Calculated properties

Formula; Space group; Theory; Calculated VBM–CBM gap [eV]
Sr2AuP (strontium gold phosphide); R3m, rhombohedral; HSE06 hybrid DFT; 0.92